Within r²SCAN, Mg2Rh4In2B (space group I4/mmm) is found to have an electrons per atom (filled shells, Rh 4d) of 8.5, a band centre from the Fermi level (filled shells, Rh 4d) of -2.58 eV, an electrons per atom (filled shells, In 5s) of 1.2, a band centre from the Fermi level (filled shells, In 5s) of -6.48 eV, an electrons per atom (filled shells, In 5p) of 2.3 and a band centre from the Fermi level (filled shells, In 5p) of -3.34 eV.

Within r2SCAN+rVV10, Cs3TlU2Te6 (space group C2/m) is found to have an electrons per atom (filled shells, U 5f) of 2.9, a band centre from the Fermi level (filled shells, U 5f) of -0.75 eV, an electrons per atom (filled shells, Te 5s) of 1.7, a band centre from the Fermi level (filled shells, Te 5s) of -10.52 eV, an electrons per atom (filled shells, Te 5p) of 4.6 and a band centre from the Fermi level (filled shells, Te 5p) of -1.97 eV.

AgBiMo2O8 (space group I-4m2) was studied in r²SCAN, where its electrons per atom (filled shells, Mo 4d) equals 3.5, its band centre from the valence band top (filled shells, Mo 4d) equals -5.07 eV, its electrons per atom (filled shells, O 2p) equals 4.8 and its band centre from the valence band top (filled shells, O 2p) equals -3.43 eV.

AcVO3 (space group Imma) was studied in r2SCAN+U, where its electrons per atom (filled shells, Ac 6d) equals 1.1, its band centre from the valence band top (filled shells, Ac 6d) equals -4.73 eV, its electrons per atom (filled shells, Ac 5f) equals 0.4, its band centre from the valence band top (filled shells, Ac 5f) equals -4.21 eV, its electrons per atom (filled shells, V 3d) equals 3.1 and its band centre from the valence band top (filled shells, V 3d) equals -2.64 eV.

Within r2SCAN+rVV10, Cs2RbCd2Cl7 (space group I4/mmm) is found to have an electrons per atom (filled shells, Cl 3p) of 5.7 and a band centre from the valence band top (filled shells, Cl 3p) of -1.18 eV.

Within r2SCAN+rVV10, C8H4ClN2OTl (space group P2_1/c) is found to have an electrons per atom (filled shells, Cl 3p) of 5.0 and a band centre from the valence band top (filled shells, Cl 3p) of -3.37 eV.

Within r²SCAN, Ce4CS3 (space group P2/c) is found to have an electrons per atom (filled shells, Ce 5d) of 2.0, an electrons per atom (filled shells, Ce 4f) of 1.2, a band centre from the Fermi level (filled shells, Ce 4f) of -0.47 eV, an electrons per atom (filled shells, C 2p) of 3.1, a band centre from the Fermi level (filled shells, C 2p) of -1.73 eV and an electrons per atom (filled shells, S 3p) of 4.5.

Sr2Nb2O5N (space group P4/mmm) was studied in r²SCAN, where its electrons per atom (filled shells, Nb 4d) equals 2.8, its band centre from the Fermi level (filled shells, Nb 4d) equals -5.68 eV, its electrons per atom (filled shells, O 2p) equals 5.0, its band centre from the Fermi level (filled shells, O 2p) equals -5.54 eV, its electrons per atom (filled shells, N 2p) equals 4.3 and its band centre from the Fermi level (filled shells, N 2p) equals -3.80 eV.

CaY2Zn6 (space group P6/mmm) was studied in r²SCAN, where its electrons per atom (filled shells, Y 4d) equals 2.7, its band centre from the Fermi level (filled shells, Y 4d) equals -1.84 eV, its electrons per atom (filled shells, Zn 3d) equals 10 and its band centre from the Fermi level (filled shells, Zn 3d) equals -7.20 eV.

Cu2Fe3V(PO4)6 (space group P1) was studied in r2SCAN+U, where its electrons per atom (filled shells, P 3p) equals 1.0, its band centre from the valence band top (filled shells, P 3p) equals -5.32 eV, its electrons per atom (filled shells, O 2p) equals 5.1 and its band centre from the valence band top (filled shells, O 2p) equals -3.15 eV.

KU3O9 (space group Cmmm) was studied in r2SCAN+U, where its electrons per atom (filled shells, O 2p) equals 4.5 and its band centre from the valence band top (filled shells, O 2p) equals -2.91 eV.

Within r²SCAN, Na6OsO6 (space group R-3) is found to have an electrons per atom (filled shells, Os 5d) of 5.1, a band centre from the valence band top (filled shells, Os 5d) of -5.08 eV, an electrons per atom (filled shells, O 2p) of 5.1 and a band centre from the valence band top (filled shells, O 2p) of -3.06 eV.

Ca3Cu4Sn4 (space group C2/m) was studied in r²SCAN, where its electrons per atom (filled shells, Cu 3d) equals 9.8, its band centre from the Fermi level (filled shells, Cu 3d) equals -3.16 eV, its electrons per atom (filled shells, Sn 5s) equals 1.6, its band centre from the Fermi level (filled shells, Sn 5s) equals -7.54 eV, its electrons per atom (filled shells, Sn 5p) equals 3.6 and its band centre from the Fermi level (filled shells, Sn 5p) equals -2.44 eV.

Within r²SCAN, Y8PtCu2 (space group C2/m) is found to have an electrons per atom (filled shells, Y 4d) of 2.1, a band centre from the Fermi level (filled shells, Y 4d) of -1.42 eV, an electrons per atom (filled shells, Pt 5d) of 8.9, a band centre from the Fermi level (filled shells, Pt 5d) of -3.73 eV, an electrons per atom (filled shells, Cu 3d) of 9.6 and a band centre from the Fermi level (filled shells, Cu 3d) of -3.25 eV.

Within r²SCAN, La3Ga8Al3 (space group Immm) is found to have an electrons per atom (filled shells, La 5d) of 2.3, a band centre from the Fermi level (filled shells, La 5d) of -2.67 eV, an electrons per atom (filled shells, La 4f) of 0.2, a band centre from the Fermi level (filled shells, La 4f) of -1.67 eV, an electrons per atom (filled shells, Ga 4s) of 1.0 and a band centre from the Fermi level (filled shells, Ga 4s) of -6.78 eV.

Within r²SCAN, La3Pd2Sn2 (space group Pbcm) is found to have an electrons per atom (filled shells, Sn 5s) of 1.3, a band centre from the Fermi level (filled shells, Sn 5s) of -7.53 eV, an electrons per atom (filled shells, Sn 5p) of 2.9 and a band centre from the Fermi level (filled shells, Sn 5p) of -2.12 eV.

Within r2SCAN+rVV10, NdPdScTe3 (space group P2_1/m) is found to have an electrons per atom (filled shells, Nd 5d) of 2.1, an electrons per atom (filled shells, Pd 4d) of 9.4, a band centre from the Fermi level (filled shells, Pd 4d) of -2.70 eV, an electrons per atom (filled shells, Sc 3d) of 1.8, a band centre from the Fermi level (filled shells, Sc 3d) of -2.78 eV and an electrons per atom (filled shells, Te 5s) of 1.7.

Ca(PF6)2 (calcium hexafluorophosphate) (space group P-4m2) was studied in r2SCAN+rVV10, where its electrons per atom (filled shells, P 3p) equals 0.8, its band centre from the valence band top (filled shells, P 3p) equals -5.32 eV, its electrons per atom (filled shells, F 2p) equals 5.5 and its band centre from the valence band top (filled shells, F 2p) equals -2.30 eV.

Within r²SCAN, Ba2Zn2Ge (space group C2/m) is found to have an electrons per atom (filled shells, Ge 4p) of 4.3 and a band centre from the Fermi level (filled shells, Ge 4p) of -1.72 eV.

Within r²SCAN, RhIr (space group P4/mmm) is found to have an electrons per atom (filled shells, Rh 4d) of 8.1, a band centre from the Fermi level (filled shells, Rh 4d) of -3.43 eV, an electrons per atom (filled shells, Ir 5d) of 7.8 and a band centre from the Fermi level (filled shells, Ir 5d) of -3.70 eV.

Within r²SCAN, CaBiVO5 (space group P2_1/c) is found to have an electrons per atom (filled shells, Bi 6s) of 1.7, a band centre from the valence band top (filled shells, Bi 6s) of -7.67 eV, an electrons per atom (filled shells, Bi 6p) of 1.3, a band centre from the valence band top (filled shells, Bi 6p) of -3.04 eV, an electrons per atom (filled shells, V 3d) of 2.9 and a band centre from the valence band top (filled shells, V 3d) of -3.15 eV.

Mg6Rh5Cu (space group Immm) was studied in r²SCAN, where its electrons per atom (filled shells, Rh 4d) equals 8.9, its band centre from the Fermi level (filled shells, Rh 4d) equals -1.78 eV, its electrons per atom (filled shells, Cu 3d) equals 9.8 and its band centre from the Fermi level (filled shells, Cu 3d) equals -2.81 eV.

Within r2SCAN+rVV10, RbLaSeS (space group R3m) is found to have an electrons per atom (filled shells, Rb 4p) of 6.0, a band centre from the valence band top (filled shells, Rb 4p) of -9.96 eV, an electrons per atom (filled shells, La 5d) of 1.7, an electrons per atom (filled shells, La 4f) of 0.2, a band centre from the valence band top (filled shells, La 4f) of -0.61 eV and an electrons per atom (filled shells, Se 4p) of 4.9.

Fe2PtGa (space group P4/mmm) was studied in r²SCAN, where its electrons per atom (filled shells, Fe 3d) equals 6.7, its band centre from the Fermi level (filled shells, Fe 3d) equals -3.06 eV, its electrons per atom (filled shells, Pt 5d) equals 9.0, its band centre from the Fermi level (filled shells, Pt 5d) equals -4.27 eV, its electrons per atom (filled shells, Ga 4s) equals 1.3 and its band centre from the Fermi level (filled shells, Ga 4s) equals -7.62 eV.

Ba2Cd3In (space group Cm) was studied in r²SCAN, where its electrons per atom (filled shells, In 5p) equals 3.5 and its band centre from the Fermi level (filled shells, In 5p) equals -1.43 eV.

Within r²SCAN, Ti4GaC2 (space group Cmcm) is found to have an electrons per atom (filled shells, Ti 3d) of 2.8, a band centre from the Fermi level (filled shells, Ti 3d) of -2.13 eV, an electrons per atom (filled shells, Ga 4s) of 1.2, a band centre from the Fermi level (filled shells, Ga 4s) of -6.70 eV, an electrons per atom (filled shells, Ga 4p) of 2.6 and a band centre from the Fermi level (filled shells, Ga 4p) of -2.22 eV.

Within r²SCAN, MnAgZn2 (space group P4/mmm) is found to have an electrons per atom (filled shells, Mn 3d) of 5.7, a band centre from the Fermi level (filled shells, Mn 3d) of -3.12 eV, an electrons per atom (filled shells, Ag 4d) of 9.9, a band centre from the Fermi level (filled shells, Ag 4d) of -5.30 eV, an electrons per atom (filled shells, Zn 3d) of 10 and a band centre from the Fermi level (filled shells, Zn 3d) of -7.66 eV.

Within r²SCAN, Pd3Pt4In2 (space group C2/m) is found to have an electrons per atom (filled shells, Pd 4d) of 9.3, a band centre from the Fermi level (filled shells, Pd 4d) of -2.69 eV, an electrons per atom (filled shells, Pt 5d) of 9.0, a band centre from the Fermi level (filled shells, Pt 5d) of -2.99 eV, an electrons per atom (filled shells, In 5s) of 1.1 and a band centre from the Fermi level (filled shells, In 5s) of -6.77 eV.

Y3RhAu2In3 (space group P-62m) was studied in r²SCAN, where its electrons per atom (filled shells, In 5s) equals 1.1, its band centre from the Fermi level (filled shells, In 5s) equals -5.88 eV, its electrons per atom (filled shells, In 5p) equals 2.3 and its band centre from the Fermi level (filled shells, In 5p) equals -2.50 eV.

LaRh6Sn3Si (space group P-6m2) was studied in r²SCAN, where its electrons per atom (filled shells, Sn 5s) equals 1.3, its band centre from the Fermi level (filled shells, Sn 5s) equals -8.00 eV, its electrons per atom (filled shells, Sn 5p) equals 2.6, its band centre from the Fermi level (filled shells, Sn 5p) equals -3.44 eV, its electrons per atom (filled shells, Si 3p) equals 2.6 and its band centre from the Fermi level (filled shells, Si 3p) equals -4.39 eV.

Eu4As2O (space group I4/mmm) was studied in r2SCAN+rVV10, where its electrons per atom (filled shells, As 4p) equals 3.8, its band centre from the Fermi level (filled shells, As 4p) equals -2.64 eV, its electrons per atom (filled shells, O 2p) equals 4.7 and its band centre from the Fermi level (filled shells, O 2p) equals -5.18 eV.

Hf2GaGe3 (space group Amm2) was studied in r²SCAN, where its electrons per atom (filled shells, Hf 5d) equals 3.3, its band centre from the Fermi level (filled shells, Hf 5d) equals -2.76 eV, its electrons per atom (filled shells, Ga 4s) equals 1.1, its band centre from the Fermi level (filled shells, Ga 4s) equals -6.53 eV, its electrons per atom (filled shells, Ga 4p) equals 2.1 and its band centre from the Fermi level (filled shells, Ga 4p) equals -3.87 eV.